Task: estimate the r2SCAN+rVV10 result for a shorted capacitor of tetragonal (P4mm) BaTiO3 (001) between Co-ended CoAl(001) electrodes (16 cation planes thick, ending in TiO2 below and BaO above, CsCl-type CoAl strained to fit the film, abrupt single-domain model, polarized toward the top interface) (remark: not checked against measurements; carriers spilled into the film in r2SCAN+rVV10, so barriers and fields reflect a pinned band edge, not the interface).
Answer: electric field in the film perpendicular to the interfaces (positive in the polarisation direction) -2.3 MV/cm

Q: What does ωB97M(2)//PBE0-D3(BJ) give for the gas-phase reaction RuH2(PF3)4 → Ru(PF3)4 + H2 (remark: not checked against measurements)?
A: The ΔHr(T = 298 K) is 163.5 kJ mol⁻¹.

Q: What does PBEsol ΔSCF on r2SCAN+rVV10 geometries give for a surface Al atom (bonded to 3 N, and to C of the adsorbate; 0.2 Å above the adsorbate-free surface's top heavy atom) beside reacted SiMe3(NMe2) (split into C4H12NSi (on Al and N) and CH3 (on Al)) on bare AlN (10-10) substrate (adsorbate coverage of 1.08 per nm²) (remark: its lab check passed, but had no case like this; its calibration, in a metal, may not carry over; other products may be lower)?
A: The EB(Al 2p3/2) (adsorbate-free surface E_vac = 0, calibrated to one experimental line) is 77.90 eV.

Q: What does PBEsol (partly with r2SCAN force constants) + T-matrix and Boltzmann transport give for the point defect P_Sb in AlSb (aluminum antimonide) (neutral defects at 1e20 cm⁻³) (remark: the same calculation in r2SCAN missed its lab check)?
A: The reduction in lattice thermal conductivity at 300 K is 37 % and the additional thermal resistivity at 300 K is 14 m K/kW.